[PBEsol] one adsorbed Ni atom on a (110)-oriented Cu substrate compressed by 1.5% along both in-plane directions (remark: the same calculation in r2SCAN+rVV10 missed its lab check on metal adatoms): E_ads (vs. isolated atom, negative = bound) = -4.481 eV